Calculated properties

Task: estimate the r2SCAN result for a ruthenium dopant on a cobalt site (site 2 of 2) in Co3NiSi8 (Cmmm, #65) (1 in 6).
Answer: energy of substitution 0.70 eV

Task: estimate the r2SCAN result for a titanium dopant on a zirconium site in ZrWCO (R3m, #160) (1 in 7) (remark: doubtful: it includes the strain energy of another functional's geometry).
Answer: energy of substitution -0.15 eV

Q: What does r2SCAN give for N substituting for C (site 3 of 3) in Hf3Nb2C5 (C2/m) (1 in 15) (remark: doubtful)?
A: The energy of substitution is -1.46 eV.

Task: estimate the MS2 result for Ga substituting for Hg in a sheet of HgSO4 (1 in 4) (remark: doubtful: it includes the strain energy of another functional's geometry).
Answer: energy of substitution -2.07 eV

Task: estimate the PBE result for Zn substituting for In (next to 3 As and 1 Sb) in In2Ga2As3Sb (Pm) (1 in 8) (remark: doubtful).
Answer: energy of substitution 0.20 eV

Q: What does PET-OMat-S (machine-learned potential) give for In substituting for Pd (site 1 of 2) in NaPd3 (I4/mmm) (1 in 24)?
A: The energy of substitution is -1.42 eV.

Q: What does PBE give for a bismuth dopant on a sulfur site (site 1 of 4) in ordered W0.25Mo0.75S2 (P-6m2, #187) (1 in 24) (remark: doubtful: it includes the strain energy of another functional's geometry)?
A: The energy of substitution is 2.77 eV.

Task: estimate the PBE result for a scandium dopant on a hafnium site (next to 4 S and 2 Se) in ordered Hf0.75Zr0.25S1.25Se0.75 (Cm, #8) (1 in 6) (remark: doubtful: it includes the strain energy of another functional's geometry).
Answer: energy of substitution 0.45 eV

Q: What does PBE give for an aluminum dopant on a magnesium site (10-fold site) in Mg4GaBi (R-3m, #166) (1 in 16) (remark: doubtful: the cell isn't fully relaxed)?
A: The energy of substitution is 0.64 eV.

Q: What does rev-vdW-DF2 give for a silver dopant on a lead site in La4Pb3 (I-43d, #220) (1 in 12)?
A: The energy of substitution is 1.49 eV.

Task: estimate the r2SCAN result for In substituting for Zn (site 5 of 7) in Zn7S4Se2Te (R3m) (1 in 21).
Answer: energy of substitution 1.88 eV

Task: estimate the r2SCAN+SOC result for a selenium dopant on an arsenic site (site 2 of 2) in ordered NbAs0.75P0.25 (C2, #5) (1 in 12) (remark: doubtful: it includes the strain energy of another functional's geometry).
Answer: energy of substitution -0.02 eV